## Ni4Pt7Al (P-1, triclinic)
DFT (r2SCAN) results
unsigned on-site spin magnetic moment (Ni, w/ SOC): 0.86 μB
net spin magnetisation including spin-orbit coupling: 4.72 μB per formula unit

## HfFeRhSn (F-43m)
DFT (r2SCAN) results
unsigned on-site spin magnetic moment (Fe, w/ SOC): 2.09 μB

## WFeIr2 (I4/mmm, tetragonal)
DFT (r2SCAN) results
unsigned on-site spin magnetic moment (W, w/ SOC): 0.19 μB
unsigned on-site spin magnetic moment (Fe, w/ SOC): 2.87 μB
net spin magnetisation including spin-orbit coupling: 2.71 μB per formula unit

## K2Na2W3MoO12 (Amm2)
r²SCAN+U results
unsigned on-site spin magnetic moment (Mo, w/ SOC): 1.14 μB
net spin magnetisation including spin-orbit coupling: 2.31 μB per formula unit